Computed values

Formula	Symmetry	System	Theory	Remark	Result
Sn(NMe2)4 adsorbed on bare monoclinic HfO2(-111)	-	coverage 0.76 per nm², intact	r2SCAN+rVV10	-	minimum Sn-O distance between adsorbate Sn and surface O 2.24 angstrom; minimum N-Hf distance between adsorbate N and surface Hf 2.28 angstrom; maximum adsorption-induced Sn–N bond length change 0.175 angstrom; maximum adsorption-induced C–N bond length change 0.031 angstrom; maximum adsorption-induced C–H bond length change 0.010 angstrom
the gas-phase dissociative electron attachment e⁻ + GaBr3(OMe2) → GaBr3⁻ + Me2O	-	-	B2GP-PLYP-D3(BJ)//ωB97X-D3(BJ)	not checked against measurements	Eth (thermochemical, 0 K) -0.94 eV
NiSi	Pnma	free-standing 0.67 nm thick (010) film, 4 atomic layers, with 3.5 N atoms/nm² adsorbed in an ordered layer on the top face, 300 K, current along [100], by projection on atomic spheres	r2SCAN	-	ballistic conductance fraction on the N adatoms 1.6 %; proportion of the total ballistic conductance G_bal on the Ni and Si atoms of plane 1 from the top 19.5 %; proportion of the total ballistic conductance G_bal on the Ni and Si atoms of plane 2 from the top 21.6 %; proportion of the total ballistic conductance G_bal on the Ni and Si atoms of plane 3 from the top 24.0 %; proportion of the total ballistic conductance G_bal on the Ni and Si atoms of plane 4 from the top 33.3 %
reaction Al(hfac)(CH3)* → Al(hfac)* + CH3* on Rh(111)	-	hfac: hexafluoroacetylacetonate	optB88-vdW//rev-vdW-DF2	the same calculation in rev-vdW-DF2 missed its lab check	activation energy (Ea) relative to the adsorbed reactant state 0.72 eV
Al(CH₃)₃I* dissociation to Al(CH₃)₃* + I* at the (111) surface of molybdenum	-	-	RPBE//rev-vdW-DF2	this method puts whole depositions too far uphill	energy change of the surface reaction, each species adsorbed on its own -1.97 eV
(101) face of alpha-cristobalite SiO₂ carrying 4.9 hydroxyls per square nanometre as single silanols	-	C atom (bonded to 2 H, C and Al; C-C 1.54 Å, C-Al 1.98 Å) of intact adsorbed Al(iBu)3, 0.61 nm⁻² coverage	HSE06 ΔSCF on r2SCAN+rVV10 geometries	its lab check passed, but had no case like this	EB(C 1s) (adsorbate-free surface E_vac = 0, calibrated to one experimental line) 288.01 eV
H-terminated Si(100)-(2×1) (one H per dimer atom) after addition of 2.5 HF per nm²	-	recoil ejection of SiF3 from the surface, SiF₃ with 1 Si-Si bond to the surface given a translational kick straight out along the normal, its Si starting 0.93 Å under the highest atom, in a 1.18 nm² cell at 0 K	r2SCAN	Bader's method divides the host's own bonds unreliably	initial Bader charge of the Si recoil atom 2.13 e; avg. Bader charge (bonded Si neighbors, pre-kick) 0.13 e
hydrolysis of Si(OH)₃–OSi(OH)₃ (a cluster mimicking SiO₂) at the Si–O bond promoted by HF(aq)	-	microsolvated by 3 extra waters, 1 mol/L etchant, associative route	ωB97M-V/SMD//B3LYP-D4	this method missed its lab check	gas-phase electronic contribution to the activation free energy at 25 °C 8.2 kJ/mol; continuum solvation contribution to the Gibbs energy of activation at 25 °C 9.6 kJ/mol; ΔZPE‡ at 25 °C 5.6 kJ/mol; ΔH‡_thermal (25 °C, excl. ZPE) -9.9 kJ/mol; entropy correction (-TΔS) to the Gibbs activation energy at 25 °C 77.0 kJ/mol
N at the asymmetric 52.2° grain boundary (3 -4 0)/(2 -11 10) (Σ75) in bcc W	-	lowest arrangement found, 2.66 solute atoms per nm²	r2SCAN + Landauer transport	this method missed its lab check on pure metals' clean boundaries	change in specific resistance relative to the clean grain boundary 0.11 fΩ m²; resistance–area product (RA) 1.74 fΩ m²; R̄ (incident from (3 4̄ 0) grain) 58.4 %; R̄ (incident from (2 1̄1 10) grain) 58.8 %; area-normalized Landauer conductance 0.3374 ×10¹⁵ S/m²
gaseous MoCp2(NH2)	-	name: amidobis(cyclopentadienyl)molybdenum	ωB97X-D3(BJ)	-	zero-point energy 5.325 eV
CaZnPb	No. 194	structure optimized with r2SCAN	LAK + Boltzmann transport with a constant mean free path	the same calculation in r2SCAN missed its lab check; the mean Hall coefficient's sign depends on the scattering that is assumed; so anisotropic that a polycrystal's value can lie far from the mean	ordinary RH (B ∥ a, B → 0, 295 K) -74.2 ×10⁻¹⁰ m³/C; low-field ordinary Hall coeff. (295 K, B ∥ c, n-type negative) -4.47 ×10⁻¹⁰ m³/C; 295 K ordinary Hall coeff. (low field, avg. over directions, − for electrons, + for holes) -50.9 ×10⁻¹⁰ m³/C
α-gallia	-	vacancy on the Ga sublattice, defects of charge -3 at 1×10²⁰ cm⁻³, no scattering by free electrons or holes, mean over crystal directions	PBEsol (partly with r2SCAN force constants) + T-matrix and Boltzmann transport	the same calculation in r2SCAN missed its lab check on dopants that give free carriers; the defect's scattering is probably a little low; the change in the bonds probably reaches beyond the atoms calculated; a lower structure may have been missed; this charge state may not be the stable one	κL (300 K, boundary MFP 20 nm) 4.88 W/m·K; κL (300 K, boundary MFP 100 nm) 7.16 W/m·K; κL (300 K, boundary MFP 1000 nm) 10.3 W/m·K
hydrogenated amorphous silicon carbide (a-SiC:H, 42 at.% H, Si₄₀C₄₄H₆₀ cell)	-	reaction Si-H + H2 → Si-H + H2 of one molecule with one Si-H bond, at one 1.49 Å bond picked for a low transition state, with the attacked Si bonded to 1 H and 3 C, and the leaving H to 1 Si, with the molecule beside it, before it reacts	r2SCAN+rVV10	the glass is a bond-switching model	Bader charge on Si at the site of attack 2.71 e; leaving H Bader charge -0.67 e; QTAIM charge of the molecule's attacking H atom 0.00 e; transferred-H Bader charge -0.01 e
aqueous [Ni(C₆H₅O₂)(H₂O)₄]⁺ ion	-	octahedral, triplet, ligand bound by 1 phenolic O and 1 phenolic OH, protonated at coordinated phenolic O; ligand, in any protonation state: catecholate	B3LYP-D4/C-PCM with no outer waters	-	bond length from Ni to the ligand's phenolic O 1.993 Å; bond length from Ni to the ligand's phenolic OH 2.100 Å; distance from Ni to the nearest coordinated water oxygen 2.090 angstrom; longest Ni–water bond distance 2.115 angstrom
β-Si₃N₄(0001) functionalized with NH₂ at 6.0/nm² and NH at 6.0/nm²	-	band of the antisymmetric Si-N stretch of N bonded to Hf and two Si (one mode per cell) at the reacting site after the step N-H* + Hf(OMe)4 → N-Hf(OMe)3* + MeOH, supercell cross-section 1.5 nm²	PBEsol	not checked against measurements; the product may have lower forms	IIR per cell (E ⊥ surface) 38 km/mol
unsupported 8-cation-layer Hf₀.₅Zr₀.₅O₂ (112) slab cleaved from the tetragonal P42/nmc phase	-	indexed with a = 3.6 Å, b = 3.6 Å, c = 5.2 Å, alternating Hf/Zr planes, (2×1) surface cell, unpassivated	PBEsol on r2SCAN+rVV10 geometries	not checked against measurements	total energy of the corresponding bulk phase relative to the bulk m-phase (P21/c) 106.6 meV per cation
amorphous indium gallium zinc oxide (In:Ga:Zn = 10:1:1 in atomic ratio) with interstitial hydrogen	-	charge state +1, H forms a hydroxyl on an O with three In neighbours (2.10, 2.20, 2.27 Å), nearest other O 1.43 Å from H	r2SCAN	a learned potential made the glass; this method's wavenumbers just missed their lab check	O-H stretching mode frequency (harmonic) 2320 cm^-1; O–H bond length 1.037 angstrom; Bader charge on H 0.64 e
C	Fd-3m	O on C's site, in its lowest form at each charge	HSE06	-	shift of the defect formation energy on -1.5% hydrostatic volume change, q = +1, Fermi level pinned at the valence band maximum 116 meV; shift of the defect formation energy on +1.5% hydrostatic volume change, q = +1, Fermi level pinned at the valence band maximum -116 meV; formation energy shift for q = +1 at EF = EV under -2% in-plane biaxial strain on (001), energetically preferred orientation 389 meV; formation energy shift for q = +1 at EF = EV under +2% in-plane biaxial strain on (001), energetically preferred orientation -44 meV; ΔE_form (-1% strain, uniaxial stress ∥ [110], q = +1, EF at VBM, most stable orientation) 40 meV; ΔE_form (+1% strain, uniaxial stress ∥ [110], q = +1, EF at VBM, most stable orientation) -86 meV
gaseous GeMe3(dmae)	-	name: (2-dimethylaminoethoxy)trimethylgermane	binary-encounter-Bethe (BEB) theory on Hartree-Fock orbitals with an ωB97M-V threshold	not checked against measurements	⟨σ_ion v⟩ for Maxwellian electrons at kT_e = 2 eV 5.6e-16 m³/s; ⟨σ_ion v⟩ for Maxwellian electrons at kT_e = 3 eV 4.4e-15 m³/s; ⟨σ_ion v⟩ for Maxwellian electrons at kT_e = 5 eV 3e-14 m³/s; ⟨σ_ion v⟩ for Maxwellian electrons at kT_e = 10 eV 1.7e-13 m³/s
a-InGaZnO₄ cooled at a rate of 3 × 10¹² K/s	-	Zn atom (bonded to 4 O; 2.44 Å from the defect) at interstitial H (charge +1; as a hydroxyl; nearest metals Zn at 2.4 Å, In at 2.7 Å, Zn at 2.9 Å, Ga at 3.0 Å and Zn at 3.0 Å)	LAK on r2SCAN geometries	such values missed their lab check; a learned potential made the glass; includes a lasting rearrangement of the glass; the sign means little, as η is near 1	⁶⁷Zn C_Q -7.6 MHz
amorphous indium gallium zinc oxide (In:Ga:Zn = 1:2:1 in atomic ratio) with interstitial oxygen	-	at a site where it rests at charge 0 as a peroxide ion, with O bonded to Ga at 1.89 Å, Zn at 2.09 Å, and O bonded to Zn at 2.03 Å, In at 2.16 Å, Fermi level at the conduction band minimum, against ½O2	HSE06 (relaxed in HSE06)	a learned potential made the glass; not checked against measurements, and a related check on crystals missed; one site in one model	ΔEf (charge 0) 0.83 eV; ΔEf (charge -2) -1.47 eV
transition-state structure for H diffusing into Al₃Sc(111) (Al/Sc termination)	-	H areal density 1.1 × 10¹⁴ cm⁻², lowest-energy subsurface site no deeper than 2.15 Å ↔ lowest-energy site at 2.15–4.3 Å depth	rev-vdW-DF2	-	height of the hydrogen atom over the uppermost atoms of the pristine surface -2.71 angstrom; shortest H–Al distance 1.77 angstrom; shortest H–Sc distance 1.96 angstrom; H Bader charge -0.97 e
bond scission of adsorbed SiH₃SiH that gives SiH₃* and SiH* on the Si-terminated (101̄2) surface of NbSi₂	-	-	rev-vdW-DF2	not checked against measurements	energy change of the surface reaction, each species adsorbed on its own -0.37 eV
aluminium nitride	-	N interstitial adjacent to a Ge dopant on an Al site (Nᵢ–Ge(Al)), energetically preferred configuration in each charge state	DD-r2SCAN	not checked against measurements	P_min (q = 0), lowest principal value of the elastic dipole tensor Pij (P > 0 for expansion) 9.4 eV; intermediate eigenvalue of the elastic dipole tensor in charge state 0 (positive for lattice expansion) 10.3 eV; largest principal value of the elastic dipole tensor in charge state 0 (positive for lattice expansion) 23.8 eV
an isolated pair of neutral K and Ag atoms	-	lowest electronic state found, relative to the separate atoms	scalar-relativistic Hartree-Fock	not checked against measurements	interaction energy ΔE_int at 2 Å 3.419 eV; interaction energy ΔE_int at 2.2 Å 1.702 eV; interaction energy ΔE_int at 2.4 Å 0.740 eV
scandium and fluorine co-doped monoclinic Hf₀.₅Zr₀.₅O₂ (P21/c) with cation-site and anion-site dopant fractions of 6.25% and 3.12% respectively	-	stress-free, Hf₁₅Zr₁₅Sc₂O₆₂F₂ SQS supercell, one configuration	HSE06 on r2SCAN+rVV10 geometries	not checked against measurements	energy relative to the polar orthorhombic Pca2_1 phase -64.4 meV per formula unit
β1-NiZn	-	structure optimized with r2SCAN	PBEsol + Boltzmann transport with a constant mean free path	not checked against measurements	transverse orbital magnetoresistance Δρ/ρ at Bλ = 100 T nm (averaged over three axes) 0.47 %; transverse orbital magnetoresistance Δρ/ρ at Bλ = 1000 T nm (averaged over three axes) 16 %; longitudinal orbital magnetoresistance Δρ/ρ at Bℓ = 100 T nm, averaged over three axes 0.087 %; longitudinal orbital magnetoresistance Δρ/ρ at Bℓ = 1000 T nm, averaged over three axes 2.1 %
gas-phase reaction IrCl(CO)3 → IrCl(CO)2 + CO	-	-	optB88-vdW//PBE0-D3(BJ)	not checked against measurements	enthalpy of reaction at 298 K 139.7 kJ/mol
H-terminated Si₀.₅Ge₀.₅(100)-(2×1) with one H per dimer atom	-	reaction Si-H* + Zr(NMe2)4 → Si-Zr(NMe2)3* + HNMe2 (ligand exchange on a hydrogen-ended surface), periodic surface cell, 1.22 nm²	transition-state theory on rev-vdW-DF2//r2SCAN+rVV10	not checked against measurements; a lower path may exist; one random arrangement of the alloy	common logarithm of the rate constant in s⁻¹ for the adsorbed reactant to cross the barrier at 100 °C 7.2; common logarithm of the rate constant in s⁻¹ for the adsorbed reactant to cross the barrier at 200 °C 8.4; common logarithm of the rate constant in s⁻¹ for the adsorbed reactant to cross the barrier at 300 °C 9.2; common logarithm of the rate constant in s⁻¹ for the adsorbed reactant to cross the barrier at 400 °C 9.7
gas-phase dissociative electron attachment e⁻ + PH2(OtBu) → PH(OtBu) + H⁻	-	-	B2GP-PLYP-D3(BJ)//ωB97X-D3(BJ)	not checked against measurements	Eth (thermochemical, 0 K) 2.63 eV
amorphous phase of In-Ga-Zn-O with 2:1:3 cation stoichiometry	-	O atom (bonded to 2 In and 1 Zn; to 3 In and 1 Zn without the defect; 3.13 Å from the defect) at an O vacancy (charge 0; the missing O was bonded to 2 In and 2 Zn; nearest metals Zn at 1.6 Å, In at 1.7 Å, In at 2.4 Å, Zn at 2.4 Å and Zn at 3.7 Å)	r2SCAN	not checked against measurements; a learned potential made the glass; with the core hole its sign may differ	ΔEB(O 1s, initial state) with respect to the pristine-film O average -0.30 eV; O 1s binding energy shift in the initial-state approximation, relative to the same atom without the defect -0.12 eV
amorphous phase of In-Ga-Zn-O with 3:1:1 cation stoichiometry	-	O atom (bonded to 3 In and 1 Ga; 2.82 Å from the defect) at an O vacancy holding one H (charge +1; as H on metal; the missing O was bonded to 2 In and 1 Ga; nearest metals Ga at 1.6 Å, In at 2.2 Å, In at 2.6 Å, In at 3.2 Å and In at 3.6 Å)	r2SCAN	such values missed their lab check; a learned potential made the glass	¹⁷O quadrupole coupling constant (C_Q) 3.81 MHz; electric field gradient asymmetry parameter 0.38